Computed values

| crystal | space group | system | method | remark | result |
|---|---|---|---|---|---|
| Ru3CuAl4 | P4/mmm | - | DFT-PBEsol | - | electronic DOS in a window of about ±0.4 eV centered on the Fermi energy 0.410 states/eV per atom |
| Ta2WMoSe8 | P1 | neutral vacant Ta site (site 1 of 2), 24-atom cell | r²SCAN+rVV10 | - | electronic DOS in a window of about ±0.4 eV centered on the Fermi energy 0.366 states/eV per atom |
| EuHg | Pm-3m | - | DFT (r2SCAN) | - | electronic DOS in a window of about ±0.4 eV centered on the Fermi energy 2.161 states/eV per atom; spin polarisation near the Fermi level 70.93 %; maximum spin magnetic moment on a single atom 6.942 μ_B |
| 6R-TaSe2 | R3m | - | HSE12s | - | electronic DOS in a window of about ±0.4 eV centered on the Fermi energy 0.473 states/eV per atom |
| Pd12AuSn3 | P4/mmm | neutral vacant Pd site (site 2 of 5), 32-atom cell | DFT (r2SCAN) | - | electronic DOS in a window of about ±0.4 eV centered on the Fermi energy 0.666 states/eV per atom |
| D022 Pd3In | - | W replacing Pd (site 2 of 2), 1 in 24 | BEEF-vdW | - | electronic DOS in a window of about ±0.4 eV centered on the Fermi energy 0.523 states/eV per atom |
| Sr3Ru4Sn4 | I-42m | neutral vacant Ru site, 33-atom cell | GAM | - | electronic DOS in a window of about ±0.4 eV centered on the Fermi energy 0.699 states/eV per atom |
| UV2 | Fd-3m | neutral U vacancy, 24-atom cell | DFT (r2SCAN) | doubtful: the average over energy may be far from the value at the Fermi level itself, and can even change the other way | electronic DOS in a window of about ±0.4 eV centered on the Fermi energy 1.777 states/eV per atom |
| PtAu2 | I4/mmm | neutral Pt interstitial, 27-atom cell | HISS | doubtful | electronic DOS in a window of about ±0.4 eV centered on the Fermi energy 0.357 states/eV per atom |
| PdIn | P6/mmm | neutral Pd interstitial, 36-atom cell | DFT (r2SCAN) | - | electronic DOS in a window of about ±0.4 eV centered on the Fermi energy 0.376 states/eV per atom |
| Ti3CuGa3 | C2/m | neutral vacant Ti site (next to 3 Cu, 6 Ga and 4 Ti), 42-atom cell | r²SCAN+SOC | - | electronic DOS in a window of about ±0.4 eV centered on the Fermi energy 0.690 states/eV per atom |
| MnAu5Al | P4/mmm | - | r²SCAN+rVV10 | - | electronic DOS in a window of about ±0.4 eV centered on the Fermi energy 0.300 states/eV per atom; maximum spin magnetic moment on a single atom 4.494 μ_B |
| RuCu4Al5 | Cm | neutral H interstitial, 30-atom cell | r²SCAN+rVV10 | - | electronic DOS in a window of about ±0.4 eV centered on the Fermi energy 0.285 states/eV per atom |
| A15 Nb3Pt | - | Gd replacing Nb, 1 in 24 | hybrid DFT (HSE06) | - | electronic DOS in a window of about ±0.4 eV centered on the Fermi energy 0.734 states/eV per atom; spin polarisation near the Fermi level 0.55 %; total magnetic moment per cell 6.213 μ_B; maximum spin magnetic moment on a single atom 7.114 μ_B |
| Sr2ZnGeN | P-1 | - | DFT-PBEsol | - | electronic DOS in a window of about ±0.4 eV centered on the Fermi energy 0.519 states/eV per atom |
| CaCuAs | P-6m2 | neutral vacant Ca site, 24-atom cell | DFT (r2SCAN) | - | electronic DOS in a window of about ±0.4 eV centered on the Fermi energy 0.252 states/eV per atom |
| Au5SiSb | P4/mmm | neutral N interstitial, 28-atom cell | DFT (r2SCAN) | - | electronic DOS in a window of about ±0.4 eV centered on the Fermi energy 0.283 states/eV per atom |
| ScZnIn2 | P4/mmm | neutral In vacancy, 32-atom cell | GAM | - | electronic DOS in a window of about ±0.4 eV centered on the Fermi energy 0.464 states/eV per atom |
| Ca2Ag7AuP4 | Pm | - | DFT-PBEsol | - | electronic DOS in a window of about ±0.4 eV centered on the Fermi energy 0.176 states/eV per atom |
| Ti3Pd5 | P4/mmm | Li replacing Ti (next to 9 Pd and 5 Ti), 1 in 12 | DFT (r2SCAN) | - | electronic DOS in a window of about ±0.4 eV centered on the Fermi energy 0.639 states/eV per atom |
| HfAu5 | C2/m | neutral vacant Au site (site 2 of 3), 36-atom cell | DFT (r2SCAN) | - | electronic DOS in a window of about ±0.4 eV centered on the Fermi energy 0.409 states/eV per atom |
| BaMnGa2Ge | P2/m | Pb replacing Ge, 1 in 6 | DFT (r2SCAN) | doubtful | electronic DOS in a window of about ±0.4 eV centered on the Fermi energy 0.390 states/eV per atom; spin polarisation near the Fermi level 8.26 %; total magnetic moment per cell 1.799 μ_B; maximum spin magnetic moment on a single atom 2.880 μ_B |
| Ga7AlN5As3 | Cm | neutral vacant As site (site 3 of 3), 32-atom cell | DFT (r2SCAN) | - | electronic DOS in a window of about ±0.4 eV centered on the Fermi energy 0.118 states/eV per atom |
| Hf3Mn2Ir | P4/mmm | - | SCAN+rVV10 | - | electronic DOS in a window of about ±0.4 eV centered on the Fermi energy 0.684 states/eV per atom; spin polarisation near the Fermi level -45.97 %; maximum spin magnetic moment on a single atom 0.373 μ_B |